Co at the Mn position (Co_Mn) (next to 2 Fe and 6 Mn) in Fe₄Mn₃ (space group Fmm2) (x_Co = 8.33%) was studied in DFT-PBEsol (remark: doubtful), where its density of states within about 0.4 eV of the Fermi level equals 1.260 states/eV per atom, its spin polarisation near the Fermi level equals 39.55 %, its net spin moment of the cell equals 45.41 μB and its largest spin moment on one atom equals 2.277 μB.

Within SevenNet-l3i5 (machine-learned potential), the (11-20) surface of Ti3TaC2N2 (space group R-3m) (4.6 Å film) is found to have a surface energy of 3.0 J/m2.